Calculated properties

## HfTiPdCu in P4mm
r²SCAN results
calculated density: 10.22 g/cc
average distance from each atom to its closest neighbor: 2.693 angstrom
unit-cell parameter a: 3.231 angstrom
lattice parameter c: 6.168 angstrom
average nearest-neighbor distance at the 14-coordinate Pd site: 2.895 angstrom

## CsLiZnTe2 in I-4m2
r²SCAN results
calculated density: 4.830 g/cc
average distance from each atom to its closest neighbor: 2.979 angstrom
unit-cell parameter a: 4.487 angstrom
lattice parameter c: 15.72 angstrom
average nearest-neighbor distance at the 4-coordinate Te site: 2.734 angstrom

## Cs2NaRhF6 in Fm-3m, +1.5% biaxial strain in the (001) plane
r²SCAN results
calculated density: 4.967 g/cc
average distance from each atom to its closest neighbor: 2.253 angstrom
shortest F nearest-neighbour distance: 2.000 angstrom
largest F–ligand distance in the first coordination shell: 2.006 angstrom
lattice strain perpendicular to the (001) planes: -1.244 %

## TaPtAl in Imma
r²SCAN results
calculated density: 14.37 g/cc
average distance from each atom to its closest neighbor: 2.659 angstrom
unit-cell parameter a: 5.081 angstrom
lattice parameter b: 5.200 angstrom
lattice parameter c: 7.050 angstrom
average nearest-neighbor distance at the 6-coordinate Pt site: 2.554 angstrom

## Au3TaS3Te in R3m
r²SCAN results
calculated density: 7.646 g/cc
average distance from each atom to its closest neighbor: 2.439 angstrom
unit-cell parameter a: 8.709 angstrom
lattice parameter c: 9.877 angstrom
average nearest-neighbor distance at the 6-coordinate Au site: 2.714 angstrom

## Mo3WS4Se4 in No. 1
r2SCAN+D3(BJ) results
calculated density: 6.598 g/cc
average distance from each atom to its closest neighbor: 2.439 angstrom
unit-cell parameter a: 6.462 angstrom
lattice parameter b: 6.462 angstrom
lattice parameter c: 6.615 angstrom
average distance from Mo to its 6 nearest neighbors: 2.464 angstrom

## AlB2-type ScZn2
PBEsol results
calculated density: 5.836 g/cc
average distance from each atom to its closest neighbor: 2.630 angstrom
unit-cell parameter a: 4.294 angstrom
lattice parameter c: 3.131 angstrom
average nearest-neighbor distance at the 16-coordinate Sc site: 3.127 angstrom

## Co2RhNi3Zn6 in No. 71
r²SCAN results
calculated density: 9.258 g/cc
average distance from each atom to its closest neighbor: 2.454 angstrom
unit-cell parameter a: 4.053 angstrom
lattice parameter b: 5.743 angstrom
lattice parameter c: 12.16 angstrom
average distance from Rh to its 8 nearest neighbors: 2.526 angstrom

## Pb5Si7 in No. 156
r²SCAN results
calculated density: 6.054 g/cc
average distance from each atom to its closest neighbor: 2.541 angstrom
unit-cell parameter a: 4.016 angstrom
lattice parameter c: 24.20 angstrom
average nearest-neighbor distance at the 4-coordinate Pb site: 3.053 angstrom

## MnCo2AgN in No. 123
r²SCAN results
calculated density: 8.399 g/cc
average distance from each atom to its closest neighbor: 2.088 angstrom
unit-cell parameter a: 3.829 angstrom
lattice parameter c: 3.974 angstrom
average nearest-neighbor distance at the 12-coordinate Ag site: 2.742 angstrom

## YTiZr in P3m1
PBEsol results
calculated density: 5.573 g/cc
average distance from each atom to its closest neighbor: 3.019 angstrom
unit-cell parameter a: 3.179 angstrom
lattice parameter c: 7.762 angstrom
average nearest-neighbor distance at the 12-coordinate Ti site: 3.122 angstrom

## BaSr3Au2O4I2 in Cm
r²SCAN results
calculated density: 5.963 g/cc
average distance from each atom to its closest neighbor: 2.403 angstrom
unit-cell parameter a: 20.53 angstrom
lattice parameter b: 4.183 angstrom
lattice parameter c: 7.262 angstrom
conventional unit-cell parameter β: 96.81 degrees

## MoV3C4 in Pmm2
r²SCAN results
calculated density: 5.274 g/cc
average distance from each atom to its closest neighbor: 1.956 angstrom
unit-cell parameter a: 3.209 angstrom
lattice parameter b: 6.414 angstrom
lattice parameter c: 4.540 angstrom
average nearest-neighbor distance at the 4-coordinate Mo site: 2.002 angstrom

## Ga2AlNAs2 in No. 156
r²SCAN results
calculated density: 4.848 g/cc
average distance from each atom to its closest neighbor: 2.204 angstrom
unit-cell parameter a: 3.756 angstrom
lattice parameter c: 9.261 angstrom
average distance from the Ga site to the atoms in its nearest-neighbour shell: 2.158 angstrom

## Al4TeS3 in No. 8
r2SCAN+D3(BJ) results
calculated density: 2.811 g/cc
average distance from each atom to its closest neighbor: 2.360 angstrom
unit-cell parameter a: 17.69 angstrom
lattice parameter b: 3.713 angstrom
lattice parameter c: 6.370 angstrom
conventional unit-cell parameter β: 110.5 degrees

## Mn2CoGa in No. 216, +3.6% biaxial strain in the (001) plane
r²SCAN results
calculated density: 7.613 g/cc
average distance from each atom to its closest neighbor: 2.571 angstrom
shortest Ga nearest-neighbour distance: 2.571 angstrom
largest Ga–ligand distance in the first coordination shell: 2.571 angstrom
lattice strain perpendicular to the (001) planes: -5.273 %

## SrPd2P4 in No. 139
r²SCAN results
calculated density: 5.192 g/cc
average distance from each atom to its closest neighbor: 2.387 angstrom
unit-cell parameter a: 6.925 angstrom
lattice parameter c: 5.660 angstrom
average nearest-neighbor distance at the 24-coordinate Sr site: 3.641 angstrom

## Ti2V3Mn in R-3m
r²SCAN results
calculated density: 5.938 g/cc
average distance from each atom to its closest neighbor: 2.517 angstrom
unit-cell parameter a: 5.099 angstrom
lattice parameter c: 11.31 angstrom
average nearest-neighbor distance at the 16-coordinate Ti site: 2.929 angstrom

## AuSbS2 in Pm
HSE06+D3 results
calculated density: 5.696 g/cc
average distance from each atom to its closest neighbor: 2.342 angstrom
unit-cell parameter a: 5.539 angstrom
lattice parameter b: 3.615 angstrom
lattice parameter c: 5.952 angstrom
conventional unit-cell parameter β: 110.5 degrees

## Ba2SrSeO6 in No. 225
PBEsol results
calculated density: 6.142 g/cc
average distance from each atom to its closest neighbor: 2.101 angstrom
unit-cell parameter a: 8.344 angstrom
average nearest-neighbor distance at the 6-coordinate Se site: 1.819 angstrom

## Ru7Rh2 in No. 162
r²SCAN results
calculated density: 12.41 g/cc
average distance from each atom to its closest neighbor: 2.644 angstrom
unit-cell parameter a: 4.634 angstrom
lattice parameter c: 6.571 angstrom
average nearest-neighbor distance at the 12-coordinate Ru site: 2.674 angstrom

## BaSrCa2O2Se2 in No. 156
HSE06 results
calculated density: 3.908 g/cc
average distance from each atom to its closest neighbor: 2.422 angstrom
unit-cell parameter a: 4.268 angstrom
lattice parameter c: 13.34 angstrom
average nearest-neighbor distance at the 3-coordinate Se site: 2.809 angstrom

## MgCdSn2Sb4 in I-4
r²SCAN results
calculated density: 5.127 g/cc
average distance from each atom to its closest neighbor: 2.825 angstrom
unit-cell parameter a: 6.565 angstrom
lattice parameter c: 12.94 angstrom
average nearest-neighbor distance at the 4-coordinate Sb site: 2.829 angstrom

## In5GaP6 in No. 156
r²SCAN results
calculated density: 4.621 g/cc
average distance from each atom to its closest neighbor: 2.505 angstrom
unit-cell parameter a: 4.114 angstrom
lattice parameter c: 20.34 angstrom
average nearest-neighbor distance at the 4-coordinate P site: 2.528 angstrom